First-principles data

Within DFT-PBEsol, monoclinic Sc₂Ge₂Te₅ (010) (space group Cm) (film 8.8 angstroms in thickness) is found to have an E_vac − E_CBM of 3.97 eV.
A (110) film of CdSiSb2 (about 9 Å thick (on the ordered crystal's own axes), with As for the outermost Sb) was studied in DFT-PBEsol, where its VBM depth below vacuum equals 4.88 eV.
Within DFT-r2SCAN, orthorhombic AgAlSnSe₄ (space group Imma) (remark: doubtful: the gap is so narrow that the bands may be inverted) is found to have a CBM effective mass of 0.10 mₑ.
Within DFT-r2SCAN, a selenium atom occupying an arsenic lattice site (site 2 of 3) in rhombohedral In₈As₇Sb (space group R3) (1-in-14 replacement) is found to have a lattice parameter a of 10.70 Å, a c-axis length of 13.08 Å, an average bond length at the dopant site (4 nearest neighbors) of 2.794 Å and a relative change in mean atomic volume of 0.916 %.